Simulation summary

SevenNet-0 (machine-learned potential) gives AlCa₂O₄ (space group I4/mmm) a G_Hill of 48.77 GPa, a modulus of elasticity (Hill average) of 130.4 GPa, a stiffness matrix element C11 of 194.9 GPa, a stiffness matrix element C12 of 80.63 GPa, a stiffness matrix element C13 of 108.3 GPa and a stiffness matrix element C33 of 229.4 GPa.

MACE-MPA-0 (machine-learned potential) gives NiLaMgSi₂ (space group I-4m2) a G_Hill of 61.03 GPa, a modulus of elasticity (Hill average) of 151.1 GPa, a stiffness matrix element C11 of 166.9 GPa, a stiffness matrix element C12 of 57.74 GPa, a stiffness matrix element C13 of 64.03 GPa and a stiffness matrix element C33 of 160.8 GPa.

PET-OMat-S (machine-learned potential) predicts that MgTiCu2 (space group P4/mmm) has a G_Hill of 39.75 GPa, a modulus of elasticity (Hill average) of 103.5 GPa, a stiffness matrix element C11 of 113.2 GPa, a stiffness matrix element C12 of 80.12 GPa, a stiffness matrix element C13 of 68.39 GPa and a stiffness matrix element C33 of 127.1 GPa.

PET-OMAD-S (machine-learned potential) predicts that NbVB4 (space group Pmmm) (1 + 1 superlattice) has a G_Hill of 197.6 GPa, a modulus of elasticity (Hill average) of 466.9 GPa, a Poisson's ratio (Voigt–Reuss–Hill average) of 0.181, a vL (polycrystal) of 9.098 km/s, a S-wave velocity of the polycrystalline material of 5.676 km/s and a Debye temperature from elastic wave velocities of 914.4 K.

SevenNet-l3i5 (machine-learned potential) gives Al₂LuYO₆ (space group R-3) a G_Hill of 71.75 GPa, a modulus of elasticity (Hill average) of 184.3 GPa, a stiffness matrix element C11 of 279.8 GPa, a stiffness matrix element C12 of 111.2 GPa, a stiffness matrix element C13 of 69.87 GPa and a stiffness matrix element C33 of 235.2 GPa.

PET-OMat-S (machine-learned potential) predicts that ZnPt₇ (space group Fm-3m) has a G_Hill of 52.00 GPa, a modulus of elasticity (Hill average) of 144.3 GPa, a stiffness matrix element C11 of 257.8 GPa, a stiffness matrix element C12 of 192.6 GPa, a stiffness matrix element C44 of 71.16 GPa and a Poisson's ratio (Voigt–Reuss–Hill average) of 0.388.

DFT-LDA gives AlAuHf (space group F-43m) a G_Hill of 65.94 GPa, a modulus of elasticity (Hill average) of 171.7 GPa, a stiffness matrix element C11 of 213.2 GPa, a stiffness matrix element C12 of 109.8 GPa and a stiffness matrix element C44 of 77.58 GPa.

PET-OMAD-S (machine-learned potential) predicts that AlAgZr₂ (space group P4/mmm) has a G_Hill of 45.36 GPa, a modulus of elasticity (Hill average) of 118.4 GPa, a stiffness matrix element C11 of 134.7 GPa, a stiffness matrix element C12 of 82.32 GPa, a stiffness matrix element C13 of 83.23 GPa and a stiffness matrix element C33 of 145.2 GPa.